{"compound": "(110)-oriented Tl2Se5 surface", "space_group": "C2/m, monoclinic", "system": "12.3 Å film", "method": "WC", "ionization potential (IP) [eV]": 4.2}
{"compound": "(010)-oriented InMnF3 surface", "space_group": "Ama2, orthorhombic", "system": "13.5 Å film", "method": "optB88-vdW", "remark": "not the ground state", "ionization potential (IP) [eV]": 4.5}
{"compound": "Cr2Se2ClI", "space_group": "Pmm2, orthorhombic", "system": "two-dimensional (2D) nanosheet, 1 layer", "method": "DFT-LDA", "remark": "doubtful", "ionization potential (IP) [eV]": 6.2}
{"compound": "Bi2Sb4Se3Te6", "space_group": "Cm, monoclinic", "system": "two-dimensional (2D) nanosheet, 2 layers", "method": "rVV10", "remark": "doubtful", "ionization potential (IP) [eV]": 5.2}